{"compound": "CuSiSbS", "space_group": "R3m", "method": "r²SCAN", "remark": "doubtful: two programs disagree under PBEsol", "direction-averaged lattice contribution to the thermal conductivity at 300 K [W m⁻¹ K⁻¹]": 10.05, "κ_lat ⊥ c at 300 K [W m⁻¹ K⁻¹]": 10.73, "average lattice thermal conductivity of the isotopically pure crystal at 300 K [W m⁻¹ K⁻¹]": 10.21}
{"compound": "HgGa4As4Se", "space_group": "R3m", "method": "r²SCAN", "remark": "doubtful", "direction-averaged lattice contribution to the thermal conductivity at 300 K [W m⁻¹ K⁻¹]": 4.494, "c-axis lattice thermal conductivity at 300 K [W m⁻¹ K⁻¹]": 1.453, "average lattice thermal conductivity of the isotopically pure crystal at 300 K [W m⁻¹ K⁻¹]": 4.566}